DFT results

| formula | system | theory | remark | result |
|---|---|---|---|---|
| gas-phase reaction GeH3(NiPr2) → GeH3(NHiPr) + propene | - | ωB97M-V//PBE0-D3(BJ) | not checked against measurements | ΔH(298 K) of reaction 62.0 kJ/mol; ΔG_rxn at 298 K and 1 bar 6 kJ/mol; ΔG_rxn at 500 K and 1 bar -33 kJ/mol; ΔG_rxn at 700 K and 1 bar -71 kJ/mol |
| wurtzite GaN alloyed with Mg and Hf at 4.17% and 4.17% of the cation sites, respectively | stress-free, one quasi-random Ga44Mg2Hf2N48 cell, uniform polarization reversal through the layered hexagonal structure | r2SCAN | the same calculation in r2SCAN+rVV10 missed its lab check; real films switch at far lower fields | intrinsic coercive field from max. dE/dP along the path, forward switching 35.6 MV/cm; intrinsic E_c from the steepest slope of the path (backward) 34.8 MV/cm |
| amorphous In2O3 | O atom (bonded to 4 In at 2.12 to 2.47 Å), defect-free, quenched sample 3 | r2SCAN | such values missed their lab check; a learned potential made the glass | C_Q(¹⁷O) -2.39 MHz; quadrupolar asymmetry 0.71 |
| bare Ni(100) following hydrogen adsorption, 1.0 × 10¹⁴ cm⁻² H added | removal of one surface atom as Ni(g), 0.96 nm² cell | rev-vdW-DF2//r²SCAN+rVV10 | not checked against measurements; an upper bound | E_rem, lowest value among the sites found, any ligands sourced from the surface 5.45 eV |